Calculations on a neutral N self-interstitial (N_i) in beta-germanium nitride in #176 (28-atom host supercell) with GGA-PBE yield a total magnetization of the cell of 1 Bohr magnetons and a max. atomic spin moment ms of 0.534 Bohr magnetons.

With r²SCAN, we obtain for a neutral missing Se atom (V_Se) in rock-salt lead selenide (32-atom host supercell) (remark: doubtful: the moment doesn't fit the electron count, so bands are partly filled on this k-mesh) a total magnetization of the cell of 0.729 Bohr magnetons and a max. atomic spin moment ms of 0.030 Bohr magnetons.